First-principles data

PBE0-1/3 gives NaLiMnI4 in I-4 a volume of 42 Å³ per atom.
HSE03 gives the (001) facet of ScAu$_{4}$ in I4/m (6.0 Å film) a theoretical band gap of 0.0 eV.
HISS predicts that the (11-20) facet of BeCdSSe in P3m1 (17.1 Å film) has a theoretical band gap of 2.7 eV.
LDA predicts that the neutral N$_\text{i}$ defect in Li$_{4}$Ca$_{3}$Si$_{2}$N$_{6}$ in C2/m (30-atom cell) has a net spin moment of the cell of 1 μB and a largest spin moment on one atom of 0.264 μB.
LDA gives the (11-20) facet of HgAsP in R3m (5.1 Å film) an ionization potential of 4.7 eV.
r²SCAN+D3(BJ) predicts that TiSnNbS6 in Cm has a lattice constant a of 13.11 Å, a lattice constant b of 3.484 Å, a lattice constant c of 8.461 Å and a β of the conventional cell of 105.1 °.
LDA gives the neutral Sn$_\text{Si}$ defect (site 4 of 5) in Sn$_{7}$Si$_{5}$ in Pm (24-atom cell) a theoretical gap between filled and empty levels of 0.030 eV.
SCAN0 predicts that the Cl$_\text{Br}$ defect (site 2 of 4) in AlBr$_{4}$ in P-1 (4.17% Cl) has a theoretical widest gap near the Fermi level of 4.471 eV and a theoretical gap between filled and empty levels of 4.471 eV.
WC gives the (110) surface of Ag3Cu in P4/mmm (4.0 Å film) (remark: doubtful) a density of states within about 0.2 eV of the Fermi level of 0.262 states/eV per atom.
r2SCAN predicts that the (110) surface of Pb3Sn3SeTe5 in P2/m (11.6 Å film) has an ionization potential of 4.5 eV.
MS-PBEl predicts that Ru substituting for Rh in Sc3Rh2In3 in P-62m (1 in 6) (remark: doubtful: it includes the strain energy of another functional's geometry) has a substitution energy of 1.1 eV.
r2SCAN predicts that a neutral Sn vacancy (next to 2 Ge and 2 Sn) in Sn2Ge5 in P-1 (28-atom cell, Sn-rich) has a defect formation energy of 2.0 eV.
PET-OMAD-S (machine-learned potential) predicts that MgLaPdAg in R3m has an energy of formation of -0.5 eV per atom.
mTASK gives the neutral Ac$_\text{i}$ defect in AcOBr (actinium oxybromide) in P4/nmm (24-atom cell) a net spin moment of the cell of 1 μB and a largest spin moment on one atom of 0.275 μB.
rVV10 predicts that a 2D sheet of As$_{3}$Se$_{4}$ in R-3m (1 layer) has an energy of formation of 0.0 eV per atom.
PBEsol gives the neutral Vac$_\text{Mo}$ defect in MoSn$_{5}$ in I4/mcm (24-atom cell) a density of states within about 0.4 eV of the Fermi level of 0.473 states/eV per atom.
BEEF-vdW predicts that a 2D sheet of Sb$_{3}$Se$_{4}$ in C2/m (2 layers) has a cleavage energy of 0.2 J/m².
r2SCAN gives the (100) facet of Y$_{4}$Ru$_{3}$Ni in I4/mmm (7.1 Å film) a mean distance to the nearest neighbour of 2.842 Å, a distance between the film's outermost nuclei of 4.930 Å and a shortest distance between two atoms of 2.734 Å.
WC gives the Sr$_\text{Lu}$ defect in fergusonite lutetium niobate in C2/c (1 in 4) (remark: doubtful: it includes the strain energy of another functional's geometry) a substitution energy of 4.0 eV.
HSE06 gives P substituting for N in Sr2H3NO6 in P-62m (25% P) a lattice constant a of 6.685 Å, a lattice constant c of 3.576 Å, a mean distance from the doped site to its 3 nearest neighbours of 1.469 Å and a change in volume per atom of 1.740 %.
TASK gives Ba$_{3}$Tb$_{2}$O$_{5}$Cl$_{2}$ in I4/mmm a theoretical widest gap near the Fermi level of 3.629 eV and a theoretical gap between filled and empty levels of 1.004 eV.
GAM gives In3GaP2Sb2 in Amm2 a volume of 30 Å³ per atom.
r2SCAN predicts that the (11-20) surface of Ga2PSb in P3m1 (10.2 Å film) has an ionization potential of 5.0 eV.
PBEsol gives LaPdAg2In4 in R-3m (remark: without LO-TO splitting) a top optical phonon of 156 cm⁻¹.
PBEsol predicts that Ge substituting for Ga in Ba2GaSn6 in Fm-3m (1 in 4) has a substitution energy of 0.3 eV.
HISS gives Ga$_{4}$Al$_{2}$AsSb$_{5}$ in Cm a theoretical band gap of 0.4 eV.
PET-MAD-S 1.6+D3(BJ) (machine-learned potential) gives ThNAt in P4/nmm a volume of 28 Å³ per atom.
rev-vdW-DF2 gives the Pd$_\text{Si}$ defect in 1T-silicon ditelluride (1 in 9) a density of states within about 0.4 eV of the Fermi level of 0.432 states/eV per atom.
PBEsol predicts that CuAg$_{3}$Hg$_{2}$Sn$_{2}$S$_{4}$Se$_{4}$ in P1 has a volume of 25 Å³ per atom.
r²SCAN+rVV10 predicts that Ca$_{2}$Ga$_{2}$O$_{5}$ in Ima2 has a theoretical widest gap near the Fermi level of 2.928 eV and a theoretical gap between filled and empty levels of 2.928 eV.
HSE06 predicts that ordered BaMg$_{2}$Sb$_{0.5}$As$_{0.5}$Bi in Cm has a density of 5.155 g/cm³, a mean distance to the nearest neighbour of 2.946 Å, a lattice constant a of 18.20 Å, a lattice constant b of 4.755 Å, a lattice constant c of 8.229 Å and a β of the conventional cell of 116.8 °.
PBEsol gives Se substituting for Bi (site 1 of 2) in Rb3KNa2Bi2 in P3m1 (1 in 8) a theoretical gap between filled and empty levels of 0.000 eV.